Computed values

DFT (PBEsol) gives the Vac_Fr⁰ defect in MnFrF₃ in Pm-3m (supercell of 30 atoms) a mean outward relaxation of the nearest neighbours around the defect of -0.014 Å and a maximum host-atom displacement Δr_max of 0.182 Å.
DFT (r2SCAN) gives the Vac_Al⁰ defect in AlGaIrCa in R3m (supercell of 52 atoms) a mean outward relaxation of the nearest neighbours around the defect of -0.072 Å and a maximum host-atom displacement Δr_max of 0.132 Å.
DFT (r2SCAN) predicts that the Vac_Ni⁰ defect (next to 10 Co and 2 Ni) in Ni₃Co₁₃ in Amm2 (supercell of 32 atoms) has a mean outward relaxation of the nearest neighbours around the defect of -0.032 Å and a maximum host-atom displacement Δr_max of 0.044 Å.
DFT (r2SCAN) gives the Ag_Sn⁰ defect in BiSnAg in R-3m (supercell of 24 atoms) a mean outward relaxation of the nearest neighbours around the defect of -0.095 Å and a maximum host-atom displacement Δr_max of 0.170 Å.
r2SCAN+D3(BJ) predicts that the Vac_Se⁰ defect (site 1 of 3) in ZrHfSe₃Te in P-3m1 (supercell of 36 atoms) has a mean outward relaxation of the nearest neighbours around the defect of 0.356 Å and a maximum host-atom displacement Δr_max of 0.379 Å.
DFT (r2SCAN) predicts that the Vac_Ti⁰ defect (site 2 of 4) in NbTi₃C₂N₂ in Pm (supercell of 32 atoms) has a mean outward relaxation of the nearest neighbours around the defect of 0.088 Å and a maximum host-atom displacement Δr_max of 0.117 Å.
DFT (r2SCAN) predicts that the Mo_Ta⁰ defect (site 3 of 3) in Mo₃Ta₅ in P4/mmm (supercell of 32 atoms) (remark: doubtful: the result may have an error that comes from the set-up or the analysis) has a mean outward relaxation of the nearest neighbours around the defect of -0.014 Å.
DFT (r2SCAN) predicts that a neutral Au-on-Ca antisite in Ca2Pd3AuGa4 in P-4m2 (30-atom cell) has a mean outward relaxation of the nearest neighbours around the defect of -0.017 Å and a maximum host-atom displacement Δr_max of 0.223 Å.
DFT (r2SCAN) predicts that the Vac_Se⁰ defect (site 2 of 3) in Zn₅HgS₃Se₃ in Pmm2 (supercell of 24 atoms) has a mean outward relaxation of the nearest neighbours around the defect of -0.082 Å and a maximum host-atom displacement Δr_max of 0.855 Å.
DFT (r2SCAN) gives a neutral Cd vacancy (site 3 of 3) in MgCd5Te6 in R3 (24-atom cell) a mean outward relaxation of the nearest neighbours around the defect of -0.169 Å and a maximum host-atom displacement Δr_max of 0.261 Å.
DFT (PBEsol) gives the Fe_Pd⁰ defect (next to 3 Fe, 5 Ni and 4 Pd) in Ni₃Pd₄Fe in C2/m (supercell of 32 atoms) a mean outward relaxation of the nearest neighbours around the defect of -0.047 Å and a maximum host-atom displacement Δr_max of 0.109 Å.
DFT (r2SCAN) predicts that the Va_Al⁰ defect in Al₂VTi in I4/mmm (supercell of 36 atoms) has a mean outward relaxation of the nearest neighbours around the defect of -0.017 Å and a maximum host-atom displacement Δr_max of 0.068 Å.